{"compound": "Ni2AuSe3", "space_group": "P-3m1", "system": "indium substitutional on gold, 1/6 substitution", "method": "DFT-r2SCAN", "unit-cell parameter a [Å]": 7.020, "lattice parameter c [Å]": 5.076, "average distance from the dopant site to its 6 nearest neighbors [Å]": 2.819, "relative variation of the volume per atom [%]": 0.718}